Simulation summary

amorphous mixed oxide of indium, gallium and zinc in the atomic proportions 2:1:2, Zn atom (neighbours O at 1.90, 1.97 and 1.99 Å; H at 1.84 Å; nearest metal In at 2.97 Å; 1.84 Å from the defect) at an O vacancy holding two H (charge +2; as one H on metal and a hydroxyl; the missing O was bonded to 3 In and 1 Zn; nearest metals Zn at 1.9 Å, In at 2.1 Å, In at 2.2 Å, Ga at 3.7 Å and In at 3.8 Å) by LAK ΔSCF on r²SCAN geometries (remark: not checked against measurements; a learned potential made the glass; without the cell's charged background, about 0.2 eV higher per unit of positive charge) => XPS chemical shift ΔE_b of the Zn 2p level relative to its mean in the defect-free film 0.71 eV